Computed values

| compound | space group | case | functional | remark | result |
|---|---|---|---|---|---|
| amorphous InGaZnO4 with 6.9 OH per 100 Å² of surface | - | reaction O-H* + Hf(NMe2)4 → O-Hf(NMe2)3* + HNMe2 (Hf(NMe2)4 = tetrakis(dimethylamido)hafnium) at a full inhibitor layer of butanethiol (bound by BuSH + OH* → C4H9S* + H2O; 5.2 per nm²), surface cell area 1.16 nm² | rev-vdW-DF2//r²SCAN+rVV10 | not checked against measurements; from a constrained structure, not a true saddle; one patch of a glass that a learned potential made; the slab has a lower form | energy of the transition state with respect to the separated reactants 4.81 eV; reaction barrier from the adsorbed state 5.48 eV; shift of the transition-state energy by the inhibitor, inhibited less uninhibited surface, each at its best site 6.44 eV |
| amorphous In-Ga-Zn oxide (In:Ga:Zn = 2:3:1) | - | In atom (neighbours O at 2.10, 2.11, 2.15, 2.25, 2.29 and 2.63 Å; nearest metal Ga at 3.12 Å; 4.17 Å from the defect) at an O vacancy (charge +1; the missing O was bonded to 2 In and 1 Ga; nearest metals In at 1.7 Å, Ga at 1.8 Å, In at 2.5 Å, Ga at 2.9 Å and Zn at 3.0 Å) | LAK on r²SCAN geometries | a learned potential made the glass; this form is never the stable one in HSE06 | s-orbital spin population in the atom's PAW sphere 0.003 electrons; p spin population ρ_p inside the atom's PAW sphere 0.003 electrons; d-projected spin population within the atomic PAW sphere 0.001 electrons |
| reaction Ru(PhEt)(chd)* + O* → Ru(cyclo[C(CHCH3)CHCHCHCHCH])(chd)* + OH* on Ru(0001) | - | PhEt: ethylbenzene, chd: 1,3-cyclohexadiene | RPBE//rev-vdW-DF2 | - | energy barrier measured from the isolated adsorbed reactants 1.55 eV |
| Si0.5Ge0.5(100)-(2×1), with one Cl on each dimer atom | - | etch step (*GeCl)(*Si)2SiCl + HCl(g) → (*Si)2SiCl2 + *GeHCl (HCl breaking the Si-Ge dimer bond), at the Si that starts bonded to Cl at 2.05, Si at 2.34, Si at 2.36 and Ge at 2.47 Å, whose 2.47 Å bond breaks, 1.22 nm² cell | transition-state theory on r²SCAN+rVV10 | this method missed its lab check on barriers; one random arrangement of the alloy | log base 10 of the number of barrier crossings per second per open site from the gas at 25 °C and 1 Torr -22.1; log base 10 of the number of barrier crossings per second per open site from the gas at 250 °C and 1 Torr -11.3; log base 10 of the number of barrier crossings per second per open site from the gas at 600 °C and 1 Torr -5.5; log10 of the rate constant in s⁻¹ for reaction from the adsorbed state at 25 °C -15.5; log10 of the rate constant in s⁻¹ for reaction from the adsorbed state at 250 °C -3.8 |
| silicon-I | - | S_Si-O_i pair, charge +1, spin 1/2, about C1 symmetry, nucleus: Si with 4 Si at 2.35 to 2.36 Å, 3.66 Å from the atom with the most spin | DD-PBE0 on HSE06 geometries | - | Voronoi spin population of the atom 0.027 electrons |
| α-cristobalite SiO2(101) surface with 4.9 single silanol groups per nm² | - | C atom (in C6H15HfO3; bonded to 3 H and C; one of 4 alike) of the adsorbed product of the step O-Hf(OiPr)3* + H2O → O-Hf(OH)(OiPr)2* + iPrOH (earlier: Hf(OiPr)4 monomer binds at O-H and loses OiPr as iPrOH), at a coverage of 0.61/nm² | PBEsol ΔSCF on r²SCAN+rVV10 geometries | its lab check passed, but had no case like this; the product may have lower forms | E_B(C 1s) (adsorbate-free surface E_vac = 0, calibrated to one experimental line) 290.02 eV |
| amorphous phase of In-Ga-Zn-O with 3:1:1 cation stoichiometry | - | Zn atom (bonded to 4 O; 3.24 Å from the defect) at an O vacancy holding one H (charge +1; as H on metal; the missing O was bonded to 1 In and 3 Zn; nearest metals In at 2.0 Å, Zn at 2.1 Å, Zn at 2.2 Å, Zn at 2.7 Å and Zn at 3.2 Å) | r²SCAN | not checked against measurements; a learned potential made the glass; without the cell's charged background, about 0.2 eV higher per unit of positive charge; with the core hole its sign may differ | initial-state Zn 1s core-level binding energy shift relative to the Zn average in the defect-free film 0.10 eV; Zn 1s BE shift (initial state only, same atom, defective minus pristine) 0.13 eV |
| rutile TiO2 with 1 Ti replaced by Si in a supercell of 8 formula units | - | coherent (101) epilayer on MoO2 substrate, SG P1, ideal rutile crystal axes | DFT-LDA | not checked against measurements | a 4.601 angstrom; unit-cell edge length b 4.814 angstrom; unit-cell edge length c 2.856 angstrom; formula-unit volume 31.58 Å^3; maximum deviation of the cell angles from 90° 3.1 deg |
| second intermediate in the aqueous cleavage of the Si-O bond of SiF2-O in the ring SiF2O(SiH2O)4 (a cluster model of SiO2) by F⁻ | - | 3 further explicit waters, etchant at 1 mol/L, associative path; at this point: adduct | ωB97M-V/SMD//B3LYP-D4 | - | Si-O WBO (bond to leaving group) 0.54; IAO atomic charge at the Si centre 1.93 e; leaving O atom charge (IAO) -1.00 e |
| 4H-SiC(0001), with one OH on each top Si atom | - | ordered monolayer of the aminosilane C22H49NSi (O-H* + R-SiMe2(NMe2) → O-SiMe2R* + HNMe2, R = octadecyl) | rev-vdW-DF2 | not checked against measurements; on the hexagonally stacked one of this polytype's two terraces; a small difference, which magnifies errors | reaction energy per additional molecule as coverage goes from 2.04 to 2.44 nm⁻² (negative if favourable) -0.6 eV; reaction energy per additional molecule as coverage goes from 2.44 to 3.05 nm⁻² (negative if favourable) -1.2 eV |
| reaction Mo(C6H6)2* → Mo(cyclo[CCHCHCHCHCH])(C6H6)* + H* on Mo(110) precovered with 11.4 O per nm² | - | supercell area of 1.75 nm² | RPBE//rev-vdW-DF2 | the layer has a lower arrangement that the search missed; the barrier may be too high, as the path starts above the reactants' lowest state; the layer rearranges into a higher form than its reference, and a lower one may exist | transition-state energy relative to the gas-phase reactant 1.26 eV |
| bare monoclinic HfO2(001) | - | ordered monolayer of the sulfonic acid C4H10O3S (R-SO3H → RSO3* + H*, R = butyl, H* on a surface anion) | r²SCAN+rVV10 on rev-vdW-DF2 geometries | not checked against measurements; a small difference, which magnifies errors; at one density or more, includes a rearrangement of the surface | reaction energy per additional molecule as coverage goes from 2.53 to 3.79 nm⁻² (negative if favourable) -3.0 eV |
| H-covered Ge(001)-2×1, with one As atom as the first atom's partner in its dimer | - | reaction H* + H* → H2(g) (recombinative desorption) at neighbouring atoms of two dimers in one row (Ge-H and Ge-H), no H on As, 2.56 nm² cell | RPBE//r²SCAN+rVV10 | not checked against measurements | ΔE_rxn (separated products) 0.97 eV; pre-desorption reaction energy (to adsorbed products) 1.01 eV; desorption energy of the gaseous product -0.03 eV |
| the gas-phase dissociative ionization e⁻ + LaCl2(OMe) → LaCl(OMe) + Cl⁺ + 2 e⁻ | - | - | r²SCAN-D4//ωB97X-D3(BJ) | not checked against measurements | thermodynamic energy threshold E_thr at 0 K 18.30 eV |
| cubic aluminum phosphide | - | Sb_P, defect charge q = 0, n_def = 1 × 10^20 cm^-3, T = 300 K, RTA solution | HSE06 (partly with r²SCAN force constants) + T-matrix and Boltzmann transport | the same calculation in r2SCAN missed its lab check | frequency below which phonons contribute 50% of κ_L 3.8 THz; phonon mean-free-path threshold below which 50% of heat conduction occurs 85 nm |
| the gas-phase ion-pair formation e⁻ + AlMe(OMe)2 → Al(OMe)2⁺ + CH3⁻ + e⁻ | - | - | PBE0-D3(BJ)//ωB97X-D3(BJ) | not checked against measurements | thermodynamic energy threshold E_thr at 0 K 10.48 eV |
| aqueous ligand substitution [SiO(OH)3]⁻ + C6H8O7 → [Si(C6H6O7)(OH)3]⁻ + H2O | - | ligand, in any protonation state: citrate | DLPNO-CCSD(T)/CBS//B3LYP-D4 plus ωB97M-V/SMD solvation with no outer waters | not checked against measurements, and ωB97M-V/SMD's mean absolute error on binding constants is 8.1 log units | logarithm of the equilibrium constant (log_10 K) at 25 °C 10.4 |
| acetylacetone (enol) adsorbed on W(110), with half a layer of O in threefold hollows (2×1) | - | coverage 0.88 per nm², intact | vdW-DF2 | not checked against measurements | adsorption energy E_ads (negative = exothermic) -0.28 eV |
| *MoO2Cl → *MoO2 + *Cl on t-MoSi2(112) (tetragonal phase, Si-terminated) | - | - | rev-vdW-DF2 | the surface itself rearranges | Mo-Cl bond length in the transition state (breaking bond) 2.77 angstrom; TS imaginary mode frequency with a frozen slab (absolute value) 100 cm-1; total net Bader charge of the adsorbed species in the TS geometry -1.99 e; ΔE_ZPE‡ for the forward reaction -0.01 eV |
| thermal ALD of NiSi on Ni/Si-terminated NiSi(111) from Ni(dmap)2, then SiH3CH3 | - | doses: 10 Pa for 2 s then 100 Pa for 10 s, with 5 s purges, dmap: 1-dimethylamino-2-propoxide | a mean-field microkinetic model on optB88-vdW//rev-vdW-DF2 (worse than guessing on published processes) | this model missed its lab check; the precursor already loosens a ligand as it lands; the model has no sink for the precursor's carbon, so any that stays limits growth; saturation is unsure, as dense layers rebuild the surface; no growth of NiSi, with solid C favoured; that may be false, as this functional puts deposition too far uphill; not yet steady | net Ni growth per cycle at 200 °C 0.015 atoms/nm²; net Si growth per cycle at 200 °C 0.00 atoms/nm² |
| ferroelectric Pca2_1 Hf0.5Zr0.5O2(001) film sandwiched between W(110) electrodes under short-circuit conditions | - | 8 cation planes thick, ordered alloy, at -2% biaxial strain, bcc W strained to fit the film, abrupt single-domain model, polarization counted from cubic fluorite, at the interface that the polarization points away from | r²SCAN+rVV10 | not checked against measurements | number of contacts per unit area between film Hf and electrode W atoms 15.8 per nm²; minimum d(Hf–W) across the interface (film Hf, electrode W) 2.97 angstrom; avg. contact length, film Hf to electrode W 3.53 angstrom |
| silicon nitride | P63/m, hexagonal | β-Si3N4 prototype, stretched along [2-1-13] with all other strains free to relax | r²SCAN | - | strain energy at 15% tensile strain 206.2 meV atom⁻¹; strain energy at 17.5% tensile strain 271.6 meV atom⁻¹; strain energy at 19.2% tensile strain 319.6 meV atom⁻¹; strain energy at 20% tensile strain 340.7 meV atom⁻¹ |
| O-covered Ir(111) (0.25 ML, fcc sites, 2×2) | - | C atom (bonded to 2 H and 2 C; one of 2 alike) of intact adsorbed BuSH, at a coverage of 0.98/nm² | RPBE ΔSCF on r²SCAN+rVV10 geometries | not checked against measurements; the hole is probably overscreened in this small cell | core-level C 1s binding-energy shift (relative to C bonded to 2 H and 2 C in gaseous BuSH, 1.52 and 1.53 Å from its heavy neighbours, after adding the adsorbate-free surface's work function) -0.68 eV |
| α-gallium nitride | - | Ni_Ga, charge 0, spin 3/2, about C3v symmetry, nucleus: N with 4 Ga at 1.95 to 1.96 Å, 4.9 Å from the atom with the most spin, mean of 6 alike | HSE | - | nitrogen-14 hyperfine interaction tensor eigenvalue closest to zero 0.42 MHz; ¹⁴N principal hyperfine coupling constant (middle by magnitude) 0.42 MHz; largest-magnitude principal component of the nitrogen-14 hyperfine interaction 1.10 MHz; core-polarization contribution to the ¹⁴N isotropic hyperfine coupling constant -0.18 MHz |
| β-gallium oxide | - | Li_Ga, energetically preferred configuration in each charge state | DD-r²SCAN | not checked against measurements | lowest principal value of the defect elastic dipole, q = -2, Fermi energy at the valence-band maximum (expansion positive) 3.3 eV; intermediate principal value of the elastic dipole tensor (positive = expansive) for charge state -2, Fermi level at the VBM 3.5 eV; most positive principal value of the elastic dipole tensor for charge state -2, Fermi level pinned at the VBM (positive for an expansive defect) 5.5 eV |
| aqueous conversion of [Ag(C6H5N3)(H2O)3]⁺ (roughly tetrahedral, singlet, ligand bound by 1 ring N, protonated at ring N) to [Ag(C6H5N3)(H2O)2]⁺ (T-shaped, singlet, ligand bound by 1 ring N, protonated at ring N) | - | balanced by liquid water; ligand, in any protonation state: benzotriazole | r²SCAN-D4/SMD//B3LYP-D4 with no outer waters | not checked against measurements; a structure keeps a stray imaginary mode | standard ΔG at 25 °C -19.1 kJ/mol |
| [Fe(C2H6O7P2)(H2O)5]⁺ dissolved in water | - | octahedral, sextet, ligand bound by 1 phosphoryl O, protonated at alcohol O and phosphoryl O ×2; ligand, in any protonation state: 1-hydroxyethane-1,1-diphosphonate | B3LYP-D4/C-PCM with 12 explicit outer waters | - | mean Fe–O_phosphoryl distance 1.887 angstrom; average iron–water bond length 2.070 angstrom; total number of HBs donated to the outer solvating waters 9; number of hydrogen bonds accepted from outer-sphere water molecules 6 |
| O-deficient t-Hf0.75Zr0.25O2 (P42/nmc) with 4.69% of O sites vacant and uncompensated | - | fully relaxed, single Hf24Zr8O61 SQS | DFT-LDA | not checked against measurements | min(a_pc, b_pc, c_pc) 5.001 angstrom; intermediate-length cell edge in the pseudocubic setting 5.007 angstrom; longest pseudocubic lattice parameter 5.088 angstrom |
| the reaction CH3C* → CH2C* + H* on Al-terminated θ-CuAl2(001) | - | - | harmonic transition-state theory on optB88-vdW//rev-vdW-DF2 | the same calculation in rev-vdW-DF2 missed its lab check on barriers; the surface itself rearranges | log10 k_f(200 °C) in s⁻¹ 0.8; log10 k_f(300 °C) in s⁻¹ 2.9; log10 k_f(400 °C) in s⁻¹ 4.4; log10 of the reverse reaction rate per site in s⁻¹ at unit coverages and 300 °C 7.7 |